crystal	symmetry	case	method	remark	work function Φ [eV]
trigonal ordered Ga0.5Al0.5As	#164	(11-20) surface plane, 11.2 Å thick film	HSE	-	5.7
hexagonal GeN2SiV4	#187	(11-20) surface plane, 4.4 Å thick film	HSE12s	-	4.1
rhombohedral intermetallic Ti4TaRu3Cu2	#160	(11-20) surface plane, 8.7 Å thick film	optPBE-vdW	-	4.4
Ca3Mg4Y2	-	(0001) film, about 10 Å thick (on the ordered crystal's own axes)	PBEsol+SOC	-	2.6
monoclinic intermetallic Sr2Ir2Sn	#15	(1 0 0) surface plane, 9.9 Å thick film	r2SCAN+SOC	-	3.0
Nb2Pt	I4/mcm	(101) surface, 6.0 Å film	r2SCAN+D3(BJ)-ATM+SOC	-	4.3
orthorhombic vanadium(II) sulfide	#62	(0 1 0) surface plane, 7.9 Å thick film	HISS	doubtful: this k-mesh is coarse for a metal	4.3
monoclinic intermetallic Mg3La2Co2	#12	(1 0 0) surface plane, 5.0 Å thick film	r²SCAN	-	2.9
orthorhombic hafnium copper silicide (Hf2CuSi4)	#63	(0 0 1) surface plane, 7.3 Å thick film	LDA	-	4.3
trigonal intermetallic Sr6Pt2Au	#162	(11-20) surface plane, 7.4 Å thick film	r²SCAN	-	2.5
Y4CuIn	P21/m	(110) surface, 8.3 Å film	r2SCAN+SOC	doubtful: the cells may differ in a second way, such as a distortion that only some of them made, so their differences needn't come from the stated change	3.3
hexagonal intermetallic CoCuSn2	#187	(11-20) surface plane, 10.0 Å thick film	GGA-PBEsol	-	4.6
trigonal intermetallic PtCu2	#164	(11-20) surface plane, 4.0 Å thick film	r2SCAN+SOC	-	4.8
Mg5Pt3	I4/mcm	(101) surface, 9.4 Å film	N12	-	3.4
tetragonal magnesium lanthanum iridium germanide (MgLaIrGe2)	#119	(1 0 0) surface plane, 12.5 Å thick film	rev-vdW-DF2	-	3.7
SrPdAuSn2	P4/nmm	(100) surface, 9.3 Å film	HSEsol	-	4.1
tetragonal scandium zirconium germanide (ScZrGe)	#129	(0 0 1) surface plane, 22.5 Å thick film	HISS	-	3.1
tetragonal intermetallic BaMgPt2Al	#119	(1 0 0) surface plane, 6.4 Å thick film	r²SCAN	-	3.5
monoclinic cobalt titanium sulfide (CoTi2S4)	#12	(0 1 0) surface plane, 6.6 Å thick film	r²SCAN	-	4.9
tetragonal calcium silver gallium sulfide (CaAg2GaS4)	#121	(1 0 0) surface plane, 16.9 Å thick film	HSE	-	6.7
orthorhombic intermetallic La5RuSn2	#55	(0 1 0) surface plane, 6.2 Å thick film	HSE	-	2.8
orthorhombic intermetallic Ba3CaMg	#63	(0 1 0) surface plane, 12.1 Å thick film	SCAN+rVV10	-	2.5
YMnFeGe2	-	(100) film, about 8 Å thick, with Re for the outermost Mn	GGA-PBEsol	-	4.3
intermetallic RuRh3	-	thin (100)-oriented layer, ≈8 Å thick, Ru → Os substitution at the outermost Ru sites	AM05	-	5.0